{"compound": "As₂Se₃ (diarsenic triselenide)", "space_group": "P2₁/c, #14", "system": "two-dimensional (2D) nanosheet, 3-layer stack", "method": "PBE+D3", "E_vac − E_CBM [eV]": 3.82}
{"compound": "ZrS₂ (zirconium disulphide)", "space_group": "P2₁/c, #14", "system": "(001) surface, 12.4 Å thick", "method": "PBEsol", "computed direct gap Eg,dir [eV]": 1.135}
{"compound": "Ni₂RbCsCl₆", "space_group": "P6̄m2, #187", "method": "PBE", "magnetic moment per atom [Bohr magnetons per atom]": 0.40}
{"compound": "C (carbon)", "space_group": "I4₁/amd, #141", "system": "neutral interstitial hydrogen (Hᵢ), in-plane strain: -1% biaxial, plane: (001), cell size: 32 atoms, μi = μi(pure element)", "method": "PBEsol", "formation energy E_f [eV]": 5.38}
{"compound": "Mo₂WS₄Se₂", "space_group": "P3m1, #156", "system": "neutral molybdenum on the selenium site (Mo_Se) (next to 3 Mo), periodic cell with 36 atoms", "method": "rev-vdW-DF2", "cell spin magnetic moment [μ_B]": 2, "largest atomic spin magnetic moment [μ_B]": 1.615}
{"compound": "AgCo", "space_group": "P4/nmm, #129", "method": "PET-OMat-S (machine-learned potential)", "bulk modulus [GPa]": 115}
{"compound": "In₃P₂As(112̄0) slab", "space_group": "P3m1, #156", "system": "8.3 Å thick", "method": "HSE06@PBE", "computed bandgap [eV]": 1.82}
{"compound": "NbTi₂HfSi₈", "space_group": "Pm, #6", "system": "neutral missing silicon atom (v_Si) (site 1 of 8), supercell size: 24 atoms, reference: pure elements", "method": "r²SCAN", "formation energy E_f [eV]": 0.32}
{"compound": "alpha-zirconium(101̄1) slab", "space_group": "P6₃/mmc, #194", "system": "19.7 Å thick", "method": "PBE", "vacuum work function [eV]": 3.82, "lab value": "Zr (P63/mmc): work function = 4.05 eV (thermionic)"}
{"compound": "BiSbTe₃", "space_group": "P2/m, #10", "system": "two-dimensional (2D) nanosheet, 2-layer stack", "method": "LDA", "ionization potential [eV]": 4.88}
{"compound": "wurtzite boron nitride(101̄0) slab", "system": "6.6 Å thick", "method": "non-SCC DFTB+LJ (tight binding)", "γ_surf [J m⁻²]": -1.95}
{"compound": "MgZrRuIn", "space_group": "P4mm", "system": "(110) surface, 9.3 Å film", "method": "PET-OMat-S (machine-learned potential)", "γ_surf [J m⁻²]": 1.27}
{"compound": "BaAl4", "space_group": "I4/mmm", "system": "Si substituting for Al (5-fold site), 1 in 20", "method": "PBEsol", "energy of substitution [eV]": -0.13}
{"compound": "PbF2", "space_group": "P41212", "system": "(001) surface, 12.1 Å film", "method": "r²SCAN", "mean distance to the closest neighbouring atom [angstrom]": 2.288, "distance between the top and bottom atomic planes of the slab [angstrom]": 10.66, "min. internuclear distance [angstrom]": 2.257}
{"compound": "Al₂PAs", "space_group": "R3̄m, #166", "method": "MACE-MPA-0 (machine-learned potential)", "remark": "without LO-TO splitting", "highest Γ-point phonon frequency [1/cm]": 286}
{"compound": "TiCuGe(100) slab", "space_group": "Cmcm, #63", "system": "7.5 Å thick", "method": "PBEsol", "remark": "doubtful: it includes the strain energy of another functional's geometry", "γ_surf [J m⁻²]": 2.03}
{"compound": "Zn₂SrSb₂(112̄0) slab", "space_group": "P3̄m1, #164", "system": "6.8 Å thick", "method": "PBE", "E_vac − E_CBM [eV]": 3.24}
{"compound": "Li₃As (trilithium arsenide)", "space_group": "Fm3̄m, #225", "system": "(110) surface, 19.5 Å thick", "method": "vdW-DF", "ionization potential [eV]": 3.83}
{"compound": "GaSe", "space_group": "P63/mmc", "system": "(11-20) surface, 13.4 Å film", "method": "PBE", "D(E) averaged from about 0.2 eV below to about 0.2 eV above EF [states/eV per atom]": 0.208}
{"compound": "MoNb(100) slab", "space_group": "Cmmm, #65", "system": "8.1 Å thick", "method": "PBE", "computed bandgap [eV]": 0.00}
{"compound": "RuCoZnGe", "space_group": "F-43m", "system": "(110) surface, 6.2 Å film", "method": "PBEsol", "γ_surf [J m⁻²]": 1.81}
{"compound": "Mo₃Te₅Se", "system": "two-dimensional (2D) nanosheet", "method": "PBEsol", "remark": "doubtful", "E_vac − E_CBM [eV]": 3.91}
{"compound": "RuTaZr₂O₈", "space_group": "Imm2, #44", "method": "PBEsol", "mean atomic volume [Å³ per atom]": 11.9}
{"compound": "TaTiGe₂(010) slab", "space_group": "Amm2, #38", "system": "4.5 Å thick", "method": "r²SCAN", "D(E) averaged from about 0.2 eV below to about 0.2 eV above EF [states/eV per atom]": 0.930}
{"compound": "ilmenite nickel titanium trioxide(0001) slab", "system": "9.0 Å thick", "method": "PBEsol", "remark": "not the ground state", "computed bandgap [eV]": 0.54}
{"compound": "C54 titanium disilicide(100) slab", "space_group": "Fddd, #70", "system": "3.6 Å thick", "method": "WC", "remark": "doubtful: it includes the strain energy of another functional's geometry", "γ_surf [J m⁻²]": 2.15}
{"compound": "Z-phase CrNbN", "system": "with -1.2% equibiaxial strain applied parallel to (001)", "method": "PBE", "cell parameter a [angstrom]": 2.986, "cell length c [angstrom]": 7.414, "lab value": "unstrained CrNbN (Z-phase, P4/nmm): a = 3.037, c = 7.391 Å"}
{"compound": "In6PSb5", "space_group": "P-3m1", "method": "PBEsol", "remark": "doubtful: it includes the strain energy of another functional's geometry", "formation enthalpy [eV atom⁻¹]": 0.00}
{"compound": "Al₈Ni₄Co₃Rh", "space_group": "P4/mmm, #123", "method": "PBEsol", "D(E) averaged from about 0.4 eV below to about 0.4 eV above EF [states/eV per atom]": 0.514}
{"compound": "LiMgAs", "space_group": "F-43m", "system": "neutral Mg-on-Li antisite, 48-atom cell", "method": "PBE", "remark": "doubtful: the moment doesn't fit the electron count, so bands are partly filled on this k-mesh", "cell spin magnetic moment [μ_B]": 0.701, "largest atomic spin magnetic moment [μ_B]": 0.004}
{"compound": "tetragonal SiS2", "space_group": "I-42d", "method": "HSE06@PBE", "computed direct gap Eg,dir [eV]": 4.430}
{"compound": "W₂S₃Se", "space_group": "Pm, #6", "system": "two-dimensional (2D) nanosheet, 2-layer stack", "method": "PBE+D3(BJ)", "cleaving energy [J m⁻²]": 0.57}